First-principles data

formula & symmetry & case & method & conduction band minimum below the vacuum level [eV] \\
\hline
Mg$_2$Cd$_3$Te$_5$ & R3m, #160 & (11$\bar{2}$0) surface plane, 4.6 Å slab & GGA-PBEsol & 3.3 \\